crystal; space group; system; functional; remark; min. optical phonon freq. at Γ (imag. as negative) [cm⁻¹]
CoNiV2P4; P-3m1; -; SevenNet-l3i5 (machine-learned potential); -; 108.3
RbMg4PAs2; P4/mmm, #123; -; PBEsol; -; 42.84
InGaAs2; P3m1; on the lattice of InGaSb2; r2SCAN; -; 58.10
CH3Cl; P21/c, #14; -; HSE06+D3(BJ); doubtful: the cells may differ in a second way, such as a distortion that only some of them made, so their differences needn't come from the stated change; -69.29
Ga2AlPAs2; Imm2, #44; under biaxial strain of -3% in the (010) plane; PBEsol; -; 69.44
Zn2Ge3; C2/m, #12; -; PET-OMat-S (machine-learned potential); -; 46.02
AgCoRhF6; P312, #149; -; PET-OMat-S (machine-learned potential); -; 86.56
K4NiPtSe4; Cm, #8; -; SevenNet-l3i5 (machine-learned potential); -; 18.40
MgMn7S4Se4; P3m1; -; PET-OMat-S (machine-learned potential); not the ground state; 22.65
C28H22O2S4; P21/c, #14; external pressure of 0.5 GPa; rVV10; -; 17.28
TiMnFe2; P4/mmm, #123; -; PBEsol; -; 167.1
Cd4Zn2S3Te3; P3m1, #156; -; PBEsol; -; 19.23
In5PAs3Sb; Imm2, #44; -; PBEsol; -; 34.94
Ta4Pt5Pd; P4/mmm, #123; -; PBEsol; -; 40.67
VTiAs2; Pmc21, #26; -; PBEsol; -; 114.9
Hf2MnPt9; P4/mmm, #123; -; SevenNet-l3i5 (machine-learned potential); -; 52.03